{"formula": "the reaction Ir(MeCp)(chd)* → Ir(cyclo[C(CH2)CHCHCHCH])(chd)* + H* on Ir(111) precovered with 5.6 CO per nm²", "case": "1.61 nm² cell, chd: 1,3-cyclohexadiene", "xc": "harmonic transition-state theory on r2SCAN+rVV10//rev-vdW-DF2", "remark": "the same calculation in rev-vdW-DF2 missed its lab check on clean surfaces' barriers; any barrier to entering the layer is left out; may be too fast, as any rise to the separated fragments isn't counted", "log₁₀ of the reaction probability per gas-surface collision at 300 °C, without blocking by the layer": 0.0}
{"formula": "β-Si3N4(0001) surface terminated with 6.0 NH2 and 6.0 NH per nm²", "case": "band of the antisymmetric Si-N stretch of N bonded to Hf and two Si (one mode per cell) at the reacting site before the step N-H* + N-HfCl3* → (N)2HfCl2* + HCl (earlier: HfCl4 binds at N-H and loses Cl as HCl), cell area 1.5 nm²", "xc": "DFT-PBEsol", "remark": "not checked against measurements; rough, from few k-points", "in-plane infrared intensity I_x + I_y per cell [km/mol]": 700}
{"formula": "Al4Sb3As", "sg": "P-43m", "case": "interstitial Mn, an ordered alloy", "xc": "DD-RSH-CAM", "shortest Mn–Al bond length, q = +2 [Å]": 2.85, "shortest Mn–Al bond length, q = +1 [Å]": 2.87, "shortest Mn–Al bond length, q = 0 [Å]": 2.91}
{"formula": "O at the Σ11 (113)[1-10] symmetric tilt grain boundary of fcc Au", "case": "most stable site, solute coverage of 1 atom per 0.71 nm²", "xc": "DFT-r2SCAN", "solute-to-nearest-Au distance for the O solute [Å]": 2.18, "q_Bader of the O solute [e]": -0.89, "site volume of the O solute from Voronoi tessellation [Å³]": 13.7}
{"formula": "reaction MoCp(CO)2(NO)* → MoCp(CO)(NO)* + CO* on Mo(110) precovered with 4.6 NH per nm²", "case": "surface cell area 1.75 nm²", "xc": "harmonic transition-state theory on RPBE//rev-vdW-DF2", "remark": "an adsorbed state may be short-lived; may be too fast, as any rise to the separated fragments isn't counted", "log10 of the forward rate constant in s⁻¹ at 200 °C": 8.4, "log10 of the forward rate constant in s⁻¹ at 300 °C": 9.2, "log10 of the forward rate constant in s⁻¹ at 400 °C": 9.8}
{"formula": "amorphous In-Ga-Zn-O (In:Ga:Zn = 3:2:1)", "case": "O atom (bonded to 1 In, 1 Ga and 1 Zn at 1.85 to 2.03 Å), melt-quench model no. 6, without defects", "xc": "DFT-r2SCAN", "remark": "such values missed their lab check; a learned potential made the glass", "C_Q (e²qQ/h) of ¹⁷O [MHz]": 5.58, "EFG asymmetry parameter η": 0.33}
{"formula": "subsurface N_i beneath Al/Ru-terminated RuAl(110)", "case": "weakest-bound of 4 N_ads per cell (5.3 nm⁻²) taken to its lowest-energy N_sub site ≤ 2.15 Å deep, the rest remaining N_ads", "xc": "rev-vdW-DF2", "N local vibrational mode (LVM) frequency, lowest of three, host frozen [1/cm]": 386, "ν_mid(N) (middle of 3 modes, fixed host) [1/cm]": 512, "ν_max(N) (highest of 3 modes, fixed host) [1/cm]": 636}
{"formula": "amorphous Ga-Zn oxide (Ga:Zn = 1:5)", "case": "O atom (of a hydroxyl; neighbours Ga at 1.89 Å (which has 4 O), Zn at 2.10 Å (3 O), Zn at 2.44 Å (5 O); H at 0.995 Å; 1.0 Å from the defect) at an O vacancy holding two H (charge +2; as one H on metal and a hydroxyl; the missing O was bonded to 4 Zn; nearest metals Zn at 1.9 Å, Zn at 2.0 Å, Zn at 2.4 Å, Zn at 2.7 Å and Zn at 3.5 Å)", "xc": "r2SCAN ΔSCF", "remark": "a learned potential made the glass; without the cell's charged background, about 0.2 eV higher per unit of positive charge", "oxygen 1s core-level binding energy minus its mean value in the film without defects [eV]": 1.55}
{"formula": "the reaction SiF4* → SiF3* + F* on Ru/Si-terminated CsCl-type RuSi(110) precovered with 3.1 Cl per nm²", "case": "0.97 nm² cell", "xc": "harmonic transition-state theory on optB88-vdW//rev-vdW-DF2", "remark": "the same calculation in rev-vdW-DF2 missed its lab check on clean surfaces' barriers; DFT didn't follow the whole path", "log10 of the forward rate constant in s⁻¹ at 200 °C": 2.9, "log10 of the forward rate constant in s⁻¹ at 300 °C": 4.4, "log10 of the forward rate constant in s⁻¹ at 400 °C": 5.6, "log10 of the reverse rate coefficient in s⁻¹ per surface site at 300 °C, for unit coverages of the reacting species": 0.9, "log₁₀ of the reaction probability per gas-surface collision at 300 °C, without blocking by the layer": -7.6}
{"formula": "HfZrO4", "sg": "Pc, No. 7", "case": "nearest-neighbor Ga_Hf–Sc_Hf pair, polar orthorhombic phase, Hf and Zr in alternate (001) planes, charge -1, spin 1/2, about C1 symmetry, nucleus: Sc with 7 O at 2.05 to 2.41 Å, part of the defect, 2.41 Å from the atom with the most spin", "xc": "PBEsol on HSE06 geometries", "remark": "this charge is never the stable one", "atomic spin population (Voronoi partitioning) [electrons]": -0.007}
{"formula": "amorphous In-Ga-Zn oxide (In:Ga:Zn = 1:4:1)", "case": "Zn atom (bonded to 4 O; 3.77 Å from the defect) at an O vacancy (charge 0; the missing O was bonded to 1 In and 2 Ga; nearest metals Ga at 1.8 Å, In at 1.8 Å, Ga at 2.6 Å, Ga at 3.3 Å and Ga at 3.3 Å)", "xc": "DFT-r2SCAN", "remark": "not checked against measurements; a learned potential made the glass; with the core hole its sign may differ", "ΔE_B(Zn 1s, initial state) with respect to the pristine-film Zn average [eV]": 0.26, "Zn 1s BE shift (initial state only, same atom, defective minus pristine) [eV]": 0.08}
{"formula": "zinc-blende ZnS(110), with one H2S for each top Zn, a third of them split into SH and H", "case": "band of the S-H stretch of weakly hydrogen-bonded SH2 bonded to Zn (the 3rd highest in wavenumber of 4 such; one mode per cell), 1.2 nm² cell", "xc": "rev-vdW-DF2", "harmonic wavenumber [1/cm]": 2223}
{"formula": "Ti2CN", "sg": "I41/amd, No. 141", "case": "Cl_i migration, parallel to [001], the direction of highest diffusivity, in 1 bar HCl + 1 bar H2, treated as a dilute solid solution with no compound phases, at equilibrium Cl replaces one C and pushes it off its site", "xc": "RPBE + harmonic transition-state theory on rescaled r2SCAN geometries and vibrations", "remark": "not checked against measurements; the lowest interstitial has a host atom off its site, which may take a high barrier to reach; in the undisturbed crystal it would dissolve less, bind to vacancies much more strongly and perhaps move faster; the small cell strains the interstitial, raising its energy; the small cell strains the saddle, raising its energy; a lower path may have been missed; reaching this path from the most stable site may cost more", "log10 permeability in atoms/(m·s) at 100 °C": -138.5, "log10 permeability in atoms/(m·s) at 400 °C": -69.3, "log10 permeability in atoms/(m·s) at 800 °C": -37.2}
{"formula": "hexagonal La2O3", "case": "nearest-neighbor Al_La–O_i pair, charge +1, spin 1/2, about C1 symmetry, nucleus: La with 8 O at 2.31 to 2.97 Å, 2.97 Å from the atom with the most spin", "xc": "r2SCAN on HSE06 geometries", "atomic spin population (Voronoi partitioning) [electrons]": -0.002}
{"formula": "ZnO(10-10) (wurtzite, clean surface)", "case": "surface Zn atom (bonded to 3 O, and to Cl of the adsorbate; 0.1 Å below the adsorbate-free surface's top heavy atom) beside the adsorbed product of the step Si2Cl6 → SiCl3* + SiCl3* (SiCl3 = trichlorosilyl), coverage 0.75 × 10¹⁴ cm⁻²", "xc": "HSE06 ΔSCF on r2SCAN+rVV10 geometries", "remark": "its lab check passed, but had no case like this; the product may have lower forms", "Zn 2p3/2 CLS relative to the substrate component [eV]": 0.26}
{"formula": "(100) facet of LiF", "case": "ligand transfer F* + SiCl2(CH3)2 → Cl* + SiFCl(CH3)2, which hands Cl to a top Li atom (originally bonded to 5 F), 1.18 nm² surface cell", "xc": "HSE06-D3(BJ)//r2SCAN+rVV10", "remark": "r2SCAN+rVV10 missed its lab check on barriers; a lower path may exist; the product has a lower form", "max_(i<j) (E_j − E_i) along the reaction path, including desorption [eV]": 2.03}
{"formula": "MoSi2", "sg": "I4/mmm, No. 139", "case": "Ca_Si", "xc": "PBEsol on r2SCAN geometries", "remark": "not checked against measurements; may not be converged with the cell's size", "dissolution energy of Ca with elemental bulk Ca and Si as reference states [eV]": 3.64}
{"formula": "quartz (SiO2)", "sg": "P3221, No. 154", "case": "nearest-neighbor N_O–Li_i pair, charge -1, spin 1/2, about C1 symmetry, nucleus: O with 2 Si at 1.62 to 1.71 Å, 1.71 Å from the atom with the most spin", "xc": "DFT-HSE06", "remark": "this charge is never the stable one", "¹⁷O A-tensor eigenvalue of smallest magnitude [MHz]": -97.2, "¹⁷O A-tensor eigenvalue of intermediate magnitude [MHz]": -99.6, "largest-magnitude principal value of the ¹⁷O hyperfine tensor [MHz]": -169, "A_iso^core(¹⁷O) [MHz]": 17.2}
{"formula": "gas-phase ion-pair formation e⁻ + PtF(acac) → PtF⁻ + acac⁺ (rearranged) + e⁻", "case": "acac: acetylacetonato", "xc": "ωB97M-V//ωB97X-D3(BJ)", "remark": "not checked against measurements", "thermodynamic threshold energy at 0 K [eV]": 9.84}
{"formula": "hydroxylated monoclinic HfO2(001), with 7.6 bridging OH per nm²", "case": "band of the antisymmetric Hf-O stretch of O bonded to three Hf (mixed with the antisymmetric Hf-O stretch of O bonded to two Hf; the highest in wavenumber of 3 such; one mode per cell) at the reacting site after the step O-H* + (O)2HfCl2* → (O)3HfCl* + HCl (earlier: HfCl4 binds at O-H and loses Cl as HCl, then the grafted group loses Cl as HCl to another O-H; one surface proton had also moved), 1.1 nm² cell", "xc": "r2SCAN+rVV10", "remark": "such values missed their lab check in r2SCAN+rVV10; the product may have lower forms", "harmonic wavenumber [1/cm]": 732, "harmonic wavenumber after deuteration (H → D) [1/cm]": 733}
{"formula": "O vacancy plus H close to the interface between orthorhombic-phase Hf0.5Zr0.5O2(100) and amorphous SiO2", "case": "1.9 Å deep in a-SiO2, measured from interface 1", "xc": "DFT-r2SCAN", "remark": "one site in one model; shallow levels aren't counted; the passivant doesn't stay bonded at the defect; a nearby site is lower; a lower state of another sort isn't counted", "stable charge state (E_F at VBM of orthorhombic Hf0.5Zr0.5O2) [e]": 3, "favoured charge state with the Fermi level at the conduction band edge of orthorhombic Hf0.5Zr0.5O2 [e]": -1}
{"formula": "near-interface trivalent silicon (two Si back bonds, one O back bond), SiO2 on Si(001)", "case": "1.2 Å into the Si from interface 1, total charge 0, reaction: Si• + NH3 → Si-NH2 + H", "xc": "HISS + transition-state theory with a kT/h prefactor", "remark": "one path at one site in one model; the bonds that change differ from those named; the released atom ends up bonded, not free; only one step of a longer route, starting from an intermediate; the products have a lower arrangement; not checked against measurements", "common logarithm of the zero-point-corrected back-reaction rate in s⁻¹ at 125 °C": 7.1, "common logarithm of the zero-point-corrected back-reaction rate in s⁻¹ at 400 °C": 9.7}
{"formula": "wurtzite AlN", "sg": "P63mc", "case": "Hf on Al's site next to Zr on Al's site, charge -1, spin 1/2, about Cs symmetry, nucleus: Al with 4 N at 1.88 to 1.90 Å, 5.41 Å from the atom with the most spin, mean of 2 alike", "xc": "r2SCAN on HSE06 geometries", "²⁷Al C_Q [MHz]": 1.77, "atomic spin population (Voronoi partitioning) [electrons]": 0.003}
{"formula": "Al8SbAs7", "sg": "F-43m, No. 216", "case": "W_i, chemically ordered alloy", "xc": "DD-RSH-CAM", "remark": "a lower state may be missing; a further charge may be stable; this method missed its lab check", "maximum stable charge state [e]": 2, "minimum stable charge state [e]": 0.00}